crystal	system	method	remark	log10 of the uptake rate on Mo(110) over that on Si3N4 (150 °C)	log10 of the uptake rate on Mo(110) over that on Si3N4 (250 °C)	log10 of the uptake rate on Mo(110) over that on Si3N4 (350 °C)
bare Mo(110) vs. amorphous Si$_3$N$_4$ (4.3 nm⁻² NH$_2$, 4.3 nm⁻² NH)	initial uptake of bis(ethylbenzene)molybdenum after the inhibitor 3-hexyne (100 Pa; a full layer wherever it stays), precursor partial pressure 10 Pa	transition-state theory on optB88-vdW//r²SCAN+rVV10 (no better than guessing on published processes)	r2SCAN+rVV10 missed its lab check on sticking probabilities; first steps on ideal surfaces, not a film's selectivity; one patch of a glass that a learned potential made; the slab has a lower form; this approach missed its lab check on selectivity; uptake on Mo(110) is rough; uptake on Si3N4 is rough	-3.4	-2.6	-2.0